First-principles data

With r²SCAN+rVV10 with HSE06 band edges, we obtain for an Au(110) contact to CdGeAs2(110) (remark: this method failed a lab check: a barrier's change between two metals on one substrate) an n-type Schottky barrier height of 0.0765 eV and a p-type Schottky barrier height of 0.377 eV. Calculations on a SrTl(110) contact to NaErS2(10-14) with r²SCAN+rVV10 with HSE06 band edges (remark: this method failed a lab check: a barrier's change between two metals on one substrate; 4f levels left out) yield an n-type Schottky barrier height of 0.477 eV and a p-type Schottky barrier height of 2.66 eV. With r²SCAN+rVV10 with HSE06 band edges, we obtain for P63/mmc TiSe(10-10) on P21/c Ag2SiS3(001) (remark: this method failed a lab check: a barrier's change between two metals on one substrate) an n-type Schottky barrier height of 1.08 eV and a p-type Schottky barrier height of 1.43 eV. With r²SCAN+rVV10 with HSE06 band edges, we obtain for a LaZn(110) contact to CdZnTe2(100) [zincblende (110)] (remark: this method failed a lab check: a barrier's change between two metals on one substrate) an n-type Schottky barrier height of 0.417 eV and a p-type Schottky barrier height of 1.11 eV.